Simulation summary

1. non-crystalline InGaZnO4, O atom (of a hydroxyl; neighbours Zn at 1.94 Å (which has 4 O), In at 2.14 Å (6 O), Zn at 2.14 Å (5 O); H at 0.986 Å; 0.99 Å from the defect) at interstitial H (charge +1; as a hydroxyl; nearest metals In at 2.4 Å, Zn at 2.5 Å, Zn at 2.6 Å, In at 2.6 Å and Ga at 2.7 Å): HSE06 ΔSCF on r2SCAN geometries (remark: a learned potential made the glass; without the cell's charged background, about 0.2 eV higher per unit of positive charge) O 1s binding energy relative to the average for oxygen in the defect-free film 1.65 eV